o-HfO2 in #29, vacancy–nitrogen complex (V_{O}–N_{O}), q = +3, 3-coordinate O site, point group C1 by PBEsol at r²SCAN's lattice => d(N–O) at the defect 1.503 angstrom
alpha-Al2O3, vacancy–nitrogen complex (V_{Al}–N_{O}), C1 geometry, q = -1 by PBEsol at r²SCAN's lattice => d(N–O) at the defect 1.423 angstrom